formula  system  theory  remark  result
MeOH adsorbed on bare CoSi2(111), ending in a Si-Co-Si trilayer  not dissociated, surface concentration 0.91E14 cm-2  rev-vdW-DF2  -  minimum O-Si distance between adsorbate O and surface Si 1.97 Å
OSiO adsorbed at the (011) face of IrSi with Si termination (axis convention b < a < c)  -  rev-vdW-DF2  -  nearest surface Si distance from adsorbate O 1.69 Å; nearest surface Ir distance from adsorbate Si 2.36 Å; shortest Si(adsorbate)–Si(surface) bond length 2.58 Å; largest O-Si bond length inside the adsorbate 1.71 Å
atomic O adsorbed on bare NiSi(010), in the setting Pnma, whose b is the shortest axis  coverage 0.89 per nm²  rev-vdW-DF2  may include a relaxation of the slab itself; the thin slab distorts; the surface is metastable, as it has a lower form; a bond of the surface opens  minimum O-Si distance between adsorbate O and surface Si 1.72 Å
O2 adsorbed on Si0.5Ge0.5(100), with OH on each dimer's Si and H on its Ge, on alternate sides of the row  coverage 0.82 per nm², intact  r²SCAN+rVV10  the gap nearly closes, so it's sensitive to the cell and method; one random arrangement of the alloy; at best metastable, as a reacted form is lower in r2SCAN+rVV10; a bond of the surface opens  minimum O-Si distance between adsorbate O and surface Si 1.69 Å; largest Δr(O–O) upon adsorption 0.301 Å
CH3O adsorbed at the (011) face of PtSi with Si termination (axis convention b < a < c)  -  rev-vdW-DF2  -  nearest surface Si distance from adsorbate O 1.64 Å; adsorbate C–H bond length 1.10 Å; adsorbate C–O bond length 1.43 Å
O2 adsorbed on the Si-terminated NiSi2(111) surface  -  rev-vdW-DF2  some starts fell apart, so it may be short-lived  nearest surface Si distance from adsorbate O 1.68 Å; d(O–O) in the adsorbate 1.62 Å
atomic O adsorbed on Si-terminated C54-TiSi2(111)  -  rev-vdW-DF2  -  nearest surface Si distance from adsorbate O 1.64 Å; nearest surface Ti distance from adsorbate O 1.92 Å
OH adsorbed on Si-terminated hexagonal MoSi2(10-11)  -  rev-vdW-DF2  -  nearest surface Si distance from adsorbate O 1.75 Å; nearest surface Mo distance from adsorbate O 2.31 Å; adsorbate O–H bond length 0.98 Å
H2O adsorbed on the clean β-Si3N4(10-10) surface  not dissociated, surface concentration 0.76E14 cm-2  r²SCAN+rVV10  -  minimum O-Si distance between adsorbate O and surface Si 1.87 Å; largest change in O–H bond distance upon adsorption 0.011 Å